DFT results

r2SCAN+rVV10, for the best-conducting or the mean polarisation predicts that monoclinic AuTeSe (P2/c) has a lowest plasmon resonance energy (max-conductivity or avg. polarization) of 18.35 eV.
r2SCAN+rVV10, for the best-conducting or the mean polarisation predicts that monoclinic Pt₂MgSr₃ (P2₁/m) (remark: above a zero of ε1 at 0.95 eV that is too damped to count) has a lowest plasmon resonance energy (max-conductivity or avg. polarization) of 7.20 eV.
r2SCAN, for the best-conducting or the mean polarisation predicts that cubic SnLi (Pm3̄m) has a lowest plasmon resonance energy (max-conductivity or avg. polarization) of 13.72 eV.
PBEsol, for the best-conducting or the mean polarisation predicts that tetragonal TlCaBa (I4mm) (wavelength: 532, thickness: 10) has a lowest plasmon resonance energy (max-conductivity or avg. polarization) of 9.01 eV.
PBE, for the best-conducting or the mean polarisation gives trigonal Ta₂BSe₂ (P3̄m1) (wavelength: 633, thickness: 10) a lowest plasmon resonance energy (max-conductivity or avg. polarization) of 19.75 eV.
PBEsol, for the best-conducting or the mean polarisation predicts that BaPtSn (P-6m2) (wavelength: 532, thickness: 10) has a lowest plasmon resonance energy (max-conductivity or avg. polarization) of 10.72 eV.
r2SCAN, for the best-conducting or the mean polarisation predicts that Ba2PdGe3 (P6/mmm) (remark: above a zero of ε1 at 0.51 eV that is too damped to count) has a lowest plasmon resonance energy (max-conductivity or avg. polarization) of 11.28 eV.
r2SCAN, for the best-conducting or the mean polarisation gives ZrNbP (Pnma) (remark: above a zero of ε1 at 0.76 eV that is too damped to count) a lowest plasmon resonance energy (max-conductivity or avg. polarization) of 19.69 eV.